{"formula": "V2AgO6", "sg": "P-1", "xc": "PET-OMat-S (machine-learned potential)", "Hill shear modulus [GPa]": 24.31, "VRH-averaged elastic modulus E [GPa]": 60.91, "Poisson's ratio (Hill)": 0.253, "polycrystalline longitudinal elastic wave velocity v_l [km s⁻¹]": 4.354, "transverse sound velocity v_t of the polycrystalline aggregate [km s⁻¹]": 2.505, "Debye temperature Θ_D from the average sound velocity [K]": 339.2}
{"formula": "triclinic Ta₂Sb₂SO", "sg": "P-1, triclinic", "xc": "MACE-MPA-0 (machine-learned potential)", "Hill shear modulus [GPa]": 25.79, "VRH-averaged elastic modulus E [GPa]": 67.31, "Poisson's ratio (Hill)": 0.305, "polycrystalline longitudinal elastic wave velocity v_l [km s⁻¹]": 3.241, "transverse sound velocity v_t of the polycrystalline aggregate [km s⁻¹]": 1.716, "Debye temperature Θ_D from the average sound velocity [K]": 208.1}
{"formula": "monoclinic MoW₆", "sg": "C2/m, monoclinic", "xc": "MACE-MPA-0 (machine-learned potential)", "Hill shear modulus [GPa]": 146.9, "VRH-averaged elastic modulus E [GPa]": 387.9, "Poisson's ratio (Hill)": 0.320, "polycrystalline longitudinal elastic wave velocity v_l [km s⁻¹]": 5.581, "transverse sound velocity v_t of the polycrystalline aggregate [km s⁻¹]": 2.872, "Debye temperature Θ_D from the average sound velocity [K]": 380.2}
{"formula": "cubic Pt₃ZrO", "sg": "Pm-3m, cubic", "xc": "LDA", "Hill shear modulus [GPa]": 28.61, "VRH-averaged elastic modulus E [GPa]": 82.12, "C11 [GPa]": 367.1, "C12 [GPa]": 133.4, "C44 [GPa]": 4.72, "Poisson's ratio (Hill)": 0.435}
{"formula": "trigonal TaTiW₂Co₈", "sg": "P3m1, trigonal", "xc": "PET-OMat-S (machine-learned potential)", "Hill shear modulus [GPa]": 100.1, "VRH-averaged elastic modulus E [GPa]": 260.4, "C11 [GPa]": 390.3, "C12 [GPa]": 142.7, "C13 [GPa]": 133.2, "C33 [GPa]": 368.2}
{"formula": "CdMg4S2Se3", "sg": "I-4m2", "xc": "PET-OMat-S (machine-learned potential)", "Hill shear modulus [GPa]": 16.84, "VRH-averaged elastic modulus E [GPa]": 45.25, "C11 [GPa]": 75.96, "C12 [GPa]": 28.55, "C13 [GPa]": 41.46, "C33 [GPa]": 58.59}
{"formula": "tetragonal Pt₅Pd", "sg": "P4/mmm, tetragonal", "xc": "PET-OMat-S (machine-learned potential)", "Hill shear modulus [GPa]": 43.59, "VRH-averaged elastic modulus E [GPa]": 123.0, "C11 [GPa]": 305.9, "C12 [GPa]": 171.7, "C13 [GPa]": 217.0, "C33 [GPa]": 258.5}
{"formula": "monoclinic In₂Al₂BP₅", "sg": "Cm, monoclinic", "xc": "PET-MAD-S 1.6 (machine-learned potential)", "Hill shear modulus [GPa]": 47.44, "VRH-averaged elastic modulus E [GPa]": 119.7, "Poisson's ratio (Hill)": 0.262, "calculated Vickers hardness (empirical relation) [GPa]": 7.164, "polycrystalline longitudinal elastic wave velocity v_l [km s⁻¹]": 6.328, "transverse sound velocity v_t of the polycrystalline aggregate [km s⁻¹]": 3.594}
{"formula": "orthorhombic NbWRuNi₅", "sg": "Pmm2, orthorhombic", "xc": "MACE-MPA-0 (machine-learned potential)", "Hill shear modulus [GPa]": 91.92, "VRH-averaged elastic modulus E [GPa]": 242.9, "Poisson's ratio (Hill)": 0.321, "polycrystalline longitudinal elastic wave velocity v_l [km s⁻¹]": 5.639, "transverse sound velocity v_t of the polycrystalline aggregate [km s⁻¹]": 2.893, "Debye temperature Θ_D from the average sound velocity [K]": 413.6}
{"formula": "Mn2TaNbO8", "sg": "P2", "xc": "SevenNet-0 (machine-learned potential)", "Hill shear modulus [GPa]": 53.99, "VRH-averaged elastic modulus E [GPa]": 144.3, "Poisson's ratio (Hill)": 0.337, "polycrystalline longitudinal elastic wave velocity v_l [km s⁻¹]": 5.939, "transverse sound velocity v_t of the polycrystalline aggregate [km s⁻¹]": 2.946, "Debye temperature Θ_D from the average sound velocity [K]": 437.6}
{"formula": "GaVO4", "sg": "I41/a", "xc": "PBEsol", "Hill shear modulus [GPa]": 25.99, "VRH-averaged elastic modulus E [GPa]": 66.02, "C11 [GPa]": 179.8, "C12 [GPa]": 104.2, "C13 [GPa]": 38.20}
{"formula": "trigonal Ca₂MgO₃", "sg": "P-3m1, trigonal", "xc": "rigid-ion Morse (force field)", "Hill shear modulus [GPa]": 63.57, "VRH-averaged elastic modulus E [GPa]": 164.1, "C11 [GPa]": 193.6, "C12 [GPa]": 96.58, "C13 [GPa]": 93.11, "C33 [GPa]": 223.0}
{"formula": "trigonal MgBeHg₂Te₄", "sg": "P3m1, trigonal", "xc": "PBEsol", "Hill shear modulus [GPa]": 14.70, "VRH-averaged elastic modulus E [GPa]": 39.55, "C11 [GPa]": 59.90, "C12 [GPa]": 33.13, "C13 [GPa]": 28.64}
{"formula": "rhombohedral V₃Cr₃Ge₂", "sg": "R32, rhombohedral", "xc": "MACE-MPA-0 (machine-learned potential)", "Hill shear modulus [GPa]": 110.9, "VRH-averaged elastic modulus E [GPa]": 280.8, "C11 [GPa]": 340.7, "C12 [GPa]": 121.8, "C13 [GPa]": 134.2, "C33 [GPa]": 337.8}
{"formula": "Hg4SSe2Te", "sg": "P-4m2", "xc": "Stillinger-Weber (force field)", "Hill shear modulus [GPa]": 17.46, "VRH-averaged elastic modulus E [GPa]": 47.03, "C11 [GPa]": 73.08, "C12 [GPa]": 35.25, "C13 [GPa]": 43.57, "C33 [GPa]": 70.61}
{"formula": "rhombohedral CdInAsTe", "sg": "R3m, rhombohedral", "xc": "PBEsol", "Hill shear modulus [GPa]": 19.12, "VRH-averaged elastic modulus E [GPa]": 50.55, "C11 [GPa]": 76.25, "C12 [GPa]": 33.28, "C13 [GPa]": 30.29, "C33 [GPa]": 85.97}